DFT results

[DFT-r2SCAN] Sm2MnRhO6 (samarium manganese rhodium oxide) (space group P2_1/c, #14): crystallographic density Dx = 7.87 g/cm^3, E_hull (compound itself excluded from the hull) = 18 meV atom⁻¹
[r²SCAN+rVV10] kesterite Cu2BeSnS4: crystallographic density Dx = 4.38 g/cm^3, E_hull (compound itself excluded from the hull) = 15 meV atom⁻¹, atomisation energy per atom = 4.12 eV/atom
[r²SCAN+rVV10] Li2CdGeS4 (space group Pmn21): crystallographic density Dx = 3.24 g/cm^3, E_hull (compound itself excluded from the hull) = -11 meV atom⁻¹, atomisation energy per atom = 3.61 eV/atom
[DFT-r2SCAN] La3GaO (lanthanum gallium oxide) (space group Pm-3m, #221): crystallographic density Dx = 6.65 g/cm^3, E_hull (compound itself excluded from the hull) = 7 meV atom⁻¹, atomisation energy per atom = 5.02 eV/atom, Fermi-level density of states = 0.54 per eV per atom
[r²SCAN+U] delafossite CuFeO2 (space group R-3m): crystallographic density Dx = 5.50 g/cm^3, E_hull (compound itself excluded from the hull) = 12 meV atom⁻¹; vs expt.: density 5.41 g/cm³ (delafossite)
[DFT-r2SCAN] K2Zn3S4 (potassium zinc sulfide) (space group Ibam, #72): crystallographic density Dx = 3.26 g/cm^3, E_hull (compound itself excluded from the hull) = -4 meV atom⁻¹, atomisation energy per atom = 3.14 eV/atom
[r²SCAN+rVV10] kesterite Cu2ZnGeTe4: crystallographic density Dx = 6.02 g/cm^3, E_hull (compound itself excluded from the hull) = 11 meV atom⁻¹, atomisation energy per atom = 3.21 eV/atom, Fermi-level density of states = 0.01 per eV per atom; vs expt.: Cu2ZnGeTe4 (stannite, I-42m): density 6.067 g/cm³ (300 K, X-ray)
[r²SCAN+rVV10] Hf3AlC2 MAX phase (space group P6_3/mmc, #194): crystallographic density Dx = 10.71 g/cm^3, E_hull (compound itself excluded from the hull) = 2 meV atom⁻¹, atomisation energy per atom = 7.49 eV/atom, Fermi-level density of states = 0.22 per eV per atom; vs expt.: density 10.65 g/cm³ (theoretical density from lattice parameters)
[DFT-r2SCAN] SrGa2(SeO3)4 (space group P-1, #2): crystallographic density Dx = 4.66 g/cm^3, E_hull (compound itself excluded from the hull) = -16 meV atom⁻¹, atomisation energy per atom = 4.20 eV/atom
[DFT-r2SCAN] TiNbAlC (titanium niobium aluminum carbide) (space group P6_3mc, #186): crystallographic density Dx = 5.27 g/cm^3, E_hull (compound itself excluded from the hull) = 1 meV atom⁻¹, atomisation energy per atom = 6.29 eV/atom, Fermi-level density of states = 0.32 per eV per atom
[r²SCAN+U] CaHoV2O6 (calcium holmium vanadium oxide) (space group Pc, #7): crystallographic density Dx = 6.12 g/cm^3, E_hull (compound itself excluded from the hull) = -3 meV atom⁻¹
[r²SCAN+U+rVV10] CuPO3F (space group P-1, #2): crystallographic density Dx = 3.47 g/cm^3, E_hull (compound itself excluded from the hull) = -3 meV atom⁻¹
[DFT-r2SCAN] TmPtAs (thulium platinum arsenide) (space group P6_3/mmc, #194): crystallographic density Dx = 12.49 g/cm^3, E_hull (compound itself excluded from the hull) = 26 meV atom⁻¹, Fermi-level density of states = 0.20 per eV per atom
[r²SCAN+rVV10] Bi2In2Se5 (bismuth indium selenide) (space group R3m, #160): crystallographic density Dx = 6.56 g/cm^3, E_hull (compound itself excluded from the hull) = 13 meV atom⁻¹, atomisation energy per atom = 3.19 eV/atom
[r²SCAN+rVV10] HgSb2 (mercury antimonide) (space group I4_122, #98): crystallographic density Dx = 7.71 g/cm^3, E_hull (compound itself excluded from the hull) = 73 meV atom⁻¹, atomisation energy per atom = 2.02 eV/atom, Fermi-level density of states = 0.17 per eV per atom
[DFT-r2SCAN] MgRuSn2 (space group Cmcm): crystallographic density Dx = 7.59 g/cm^3, E_hull (compound itself excluded from the hull) = 16 meV atom⁻¹, atomisation energy per atom = 3.82 eV/atom, Fermi-level density of states = 0.24 per eV per atom
[r²SCAN+rVV10] Ba3Lu4O9 (barium lutetium oxide) (space group R3, #146): crystallographic density Dx = 8.16 g/cm^3, E_hull (compound itself excluded from the hull) = -7 meV atom⁻¹, atomisation energy per atom = 6.72 eV/atom
[DFT-r2SCAN] LaCoAl4 intermetallic (space group Pmma, #51): crystallographic density Dx = 4.68 g/cm^3, E_hull (compound itself excluded from the hull) = -3 meV atom⁻¹, atomisation energy per atom = 4.34 eV/atom, Fermi-level density of states = 0.20 per eV per atom; vs expt.: density 4.61 g/cm³ (orthorhombic)
[DFT-r2SCAN] CeZrPd4Si4 (cerium zirconium palladium silicide) (space group P4/mmm, #123): crystallographic density Dx = 7.62 g/cm^3, E_hull (compound itself excluded from the hull) = 29 meV atom⁻¹, atomisation energy per atom = 5.33 eV/atom, Fermi-level density of states = 0.59 per eV per atom
[r²SCAN+rVV10] Hg3GeO4 (space group P1, #1): crystallographic density Dx = 8.97 g/cm^3, E_hull (compound itself excluded from the hull) = 58 meV atom⁻¹, atomisation energy per atom = 3.06 eV/atom
[r²SCAN+rVV10] Nb3C2 (niobium carbide) (space group P-3m1, #164): crystallographic density Dx = 7.73 g/cm^3, E_hull (compound itself excluded from the hull) = 74 meV atom⁻¹, atomisation energy per atom = 7.74 eV/atom, Fermi-level density of states = 0.52 per eV per atom
[DFT-r2SCAN] DyPaO4 (space group P4/mmm): crystallographic density Dx = 9.88 g/cm^3, E_hull (compound itself excluded from the hull) = -166 meV atom⁻¹
[DFT-r2SCAN] BaPd8As4 (barium palladium arsenide) (space group I4/m, #87): crystallographic density Dx = 8.80 g/cm^3, E_hull (compound itself excluded from the hull) = 13 meV atom⁻¹, atomisation energy per atom = 4.13 eV/atom, Fermi-level density of states = 0.41 per eV per atom
[DFT-r2SCAN] ScMnGe (scandium manganese germanide) (space group P-62m, #189): crystallographic density Dx = 5.53 g/cm^3, E_hull (compound itself excluded from the hull) = -49 meV atom⁻¹, atomisation energy per atom = 4.39 eV/atom, Fermi-level density of states = 0.62 per eV per atom
[r²SCAN+U] Nd4Ni3MnO12 (space group P-1): crystallographic density Dx = 7.35 g/cm^3, E_hull (compound itself excluded from the hull) = 0 meV atom⁻¹
[r²SCAN+rVV10] PrScS3 (space group Pnma): crystallographic density Dx = 4.20 g/cm^3, E_hull (compound itself excluded from the hull) = -15 meV atom⁻¹
[DFT-r2SCAN] V7Rh (space group Im-3m): crystallographic density Dx = 7.24 g/cm^3, E_hull (compound itself excluded from the hull) = 20 meV atom⁻¹, atomisation energy per atom = 4.96 eV/atom, Fermi-level density of states = 1.23 per eV per atom
[DFT-r2SCAN] CsBa2Bi2O7 (cesium barium bismuth oxide) (space group I4mm, #107): crystallographic density Dx = 7.35 g/cm^3, E_hull (compound itself excluded from the hull) = 8 meV atom⁻¹, atomisation energy per atom = 4.28 eV/atom, Fermi-level density of states = 0.10 per eV per atom
[DFT-r2SCAN] Y3InO6 (yttrium indium oxide) (space group Cmc2_1, #36): crystallographic density Dx = 5.76 g/cm^3, E_hull (compound itself excluded from the hull) = 57 meV atom⁻¹, atomisation energy per atom = 6.49 eV/atom
[r²SCAN+U] V12O29 (vanadium oxide) (space group C2/m, #12): crystallographic density Dx = 3.58 g/cm^3, E_hull (compound itself excluded from the hull) = 31 meV atom⁻¹, Fermi-level density of states = 0.08 per eV per atom
[DFT-PBEsol] FeB2 (iron boride) (space group Pnma, #62): crystallographic density Dx = 6.10 g/cm^3, E_hull (compound itself excluded from the hull) = -69 meV atom⁻¹
[DFT-r2SCAN] Zr4NbC5 (space group I4/mmm): crystallographic density Dx = 6.78 g/cm^3, E_hull (compound itself excluded from the hull) = 17 meV atom⁻¹, atomisation energy per atom = 7.66 eV/atom, Fermi-level density of states = 0.21 per eV per atom